Computed values

crystal & symmetry & method & result \\
\hline
CdC$_{5}$N$_{4}$H$_{5}$Cl$_{3}$ & P2$_{1}$/c & DD-RSH-CAM with spin-orbit coupling & calculated energy gap 5.1 eV \\
stannite CuZn2GaSe4 & I-42m & DFT-r2SCAN & volumetric mass density 5.41 g cm⁻³; energy relative to competing phases 4 meV per atom; cohesive energy of the solid 3.18 eV atom⁻¹ \\